At the r²SCAN level, a (001)-oriented surface of RbZn2(HPO4)(PO4) [#2] (top layer H, then O and PO, from the bulk band edges) shows a valence band maximum below the vacuum level of 6.2 eV.

According to r²SCAN, the (21-30) surface of wurtzite AlP [P63mc] (ending in AlP over AlP) has a surface relaxation Δz of the outer Al atoms (relative to the slab center, outward positive) of -0.52 angstrom and a surface relaxation Δz of the outer P atoms (relative to the slab center, outward positive) of 0.15 angstrom.